First-principles data

r2SCAN predicts that triclinic Ag2AuSn2 (P-1) has a stiffness coefficient c24 of -6.4 GPa, a stiffness coefficient c25 of 0.3 GPa, a stiffness coefficient c26 of -0.2 GPa, a stiffness coefficient c34 of -7.1 GPa, a stiffness coefficient c35 of 0.5 GPa and a stiffness coefficient c36 of -0.2 GPa.
r2SCAN gives LuFe2Si2 (I4/mmm) a principal EFG component V_zz at the Lu site of -2.23 ×10²¹ V/m², a (V_xx − V_yy)/V_zz at the Lu site of 0.00, a modulus of the lutetium nuclear quadrupole coupling e²Qq/h of 188 MHz, a maximum lutetium nuclear quadrupole resonance (NQR) frequency of 40.3 MHz, a principal EFG component V_zz at the Fe site of -0.44 ×10²¹ V/m² and a (V_xx − V_yy)/V_zz at the Fe site of 0.00.
r2SCAN gives Ca3Pd7Bi4 (C2/m) a density of states at the Fermi level of 0.41 per eV per atom.
r2SCAN predicts that tetragonal Y2Pd3GaAl4 (P-4m2) has an imaginary part of the interband dielectric function at 0.5 eV of 76, an imaginary part of the interband dielectric function at 0.75 eV of 53, an imaginary part of the interband dielectric function at 1 eV of 29, an imaginary part of the interband dielectric function at 1.25 eV of 20, an imaginary part of the interband dielectric function at 1.5 eV of 21 and an imaginary part of the interband dielectric function at 2 eV of 10.
r2SCAN predicts that tetragonal TiVAu (P4/nmm) has a mean atomic volume of 16.2 Å³/atom.
r2SCAN predicts that Sc4Pt2CuZn (R-3m) has a wavelength of the reflectance dip of 460 nm and a reflectance at the dip of 25 %.
r2SCAN gives Ca8PtIn2 (C2/m) a plasma frequency of 2.07 eV, a v_F,rms of 2.62 ×10⁵ m/s, a product of resistivity and mean free path of 32.6 ×10⁻¹⁶ Ω m², a smallest principal plasma frequency of 1.82 eV, a maximum plasma frequency of 2.22 eV and a resistivity scaling figure of merit ρλ for the best axis of 29.0 ×10⁻¹⁶ Ω m².
r2SCAN predicts that tetragonal TaMoIr2 (P4/mmm) has an imaginary part of the interband dielectric function at 0.5 eV of 27, an imaginary part of the interband dielectric function at 0.75 eV of 23, an imaginary part of the interband dielectric function at 1 eV of 21, an imaginary part of the interband dielectric function at 1.25 eV of 22, an imaginary part of the interband dielectric function at 1.5 eV of 19 and an imaginary part of the interband dielectric function at 2 eV of 25.